Computed values

With r2SCAN, we obtain for Sc6As3P2Te [C2/m] a width of hyperbolic range of 0.00 eV and a mean interband ε2 from 800 to 2500 nm of 5.2. With r2SCAN, we obtain for ZrTiInAl [P4mm] a mean interband ε2 from 800 to 2500 nm of 31. With r2SCAN, we obtain for BiTiNbO6 [P-31c] a mean Bader charge (Bi) of 2.12 e, a mean Bader charge (Ti) of 2.34 e, a mean Bader charge (Nb) of 2.86 e and a mean Bader charge (O) of -1.22 e. With r2SCAN, we obtain for Ni3RhIr [P-1] a nearest neighbours (Ni–Ir) of 2.53 Å, a nearest neighbours (Ni–Rh) of 2.53 Å and a nearest neighbours (Ni–Ni) of 2.54 Å. With r2SCAN, we obtain for YCuSnSe3 [Cmcm] an electrons per atom (filled shells, Y 4d) of 1.9, an electrons per atom (filled shells, Cu 3d) of 9.7, a band centre from the valence band top (filled shells, Cu 3d) of -2.04 eV, an electrons per atom (filled shells, Sn 5s) of 1.9, a band centre from the valence band top (filled shells, Sn 5s) of -5.99 eV and an electrons per atom (filled shells, Sn 5p) of 1.5. With r2SCAN, we obtain for SrSc2Pd9 [R-3m] a mean Bader charge (Sr) of 1.40 e, a mean Bader charge (Sc) of 1.68 e and a mean Bader charge (Pd) of -0.53 e. With r²SCAN shifted to the HSE06 gap, we obtain for BiP5O14 [Pnma] an onset of direct absorption at 1 per μm of 7.08 eV, a theoretical onset above band gap of 0.06 eV, an onset of direct absorption at 10 per μm of 7.13 eV, a direct absorption at 589 nm of 0.00 per μm and an efficiency of an ideal solar cell 0.5 μm thick by direct absorption of 0.0 %. With r2SCAN, we obtain for La3Co2Cu [P2_1/c] a resistivity times mean free path along worst axis of 57.0 ×10⁻¹⁶ Ω m². Calculations on Cs2PdAt6 [Fm-3m] with r²SCAN+rVV10 yield an interband ε2 (3 eV) of 3.0 and an interband ε2 (5 eV) of 0.98. With r2SCAN, we obtain for ScTiNi2H6 [Amm2] an absorption of a small sphere in water (400 to 700 nm) of 18 μm²/μm³ and an absorption of a small sphere in water (700 to 1350 nm) of 8.9 μm²/μm³. With r2SCAN, we obtain for Mn2NiIr9 [P4/mmm] a nearest neighbours (Ir–Ir) of 2.68 Å, a nearest neighbours (Mn–Ir) of 2.68 Å and a nearest neighbours (Ni–Ir) of 2.68 Å. Calculations on TlCu2PdCl8 [P-1] with r²SCAN+rVV10 yield an electron density of states mass of 9.8 m_e, an effective density of conduction states at 300 K of 7.7e+20 per cm³, a distance to the next conduction band of its spin of 0.14 eV, a hole mass of 2.3 m_e, a hole density of states mass of 2.7 m_e and an effective density of valence states at 300 K of 1.1e+20 per cm³. With r2SCAN, we obtain for V5Mn4Rh [P4/mmm] an electrons per atom (filled shells, V 3d) of 3.9, a band centre from the Fermi level (filled shells, V 3d) of -2.06 eV, an electrons per atom (filled shells, Mn 3d) of 5.8, a band centre from the Fermi level (filled shells, Mn 3d) of -2.58 eV, an electrons per atom (filled shells, Rh 4d) of 8.3 and a band centre from the Fermi level (filled shells, Rh 4d) of -3.58 eV. With r2SCAN, we obtain for MoFe6Al5 [Immm] a nearest neighbours (Fe–Al) of 2.51 Å and a nearest neighbours (Mo–Fe) of 2.56 Å. Calculations on BaZnSn2S6 [C2/c] with r²SCAN+rVV10 yield an energy above hull of 91 meV/atom, a cohesive energy of 3.88 eV/atom, a density of 4.09 g/cm³ and a formation energy with spin-orbit coupling of -0.943 eV/atom. With r2SCAN, we obtain for Sr2PtAu [P21/m] an interband ε2 (0.5 eV) of 5.8, an interband ε2 (0.75 eV) of 7.9, an interband ε2 (1 eV) of 8.3, an interband ε2 (1.25 eV) of 4.9, an interband ε2 (1.5 eV) of 9.1 and an interband ε2 (2 eV) of 12.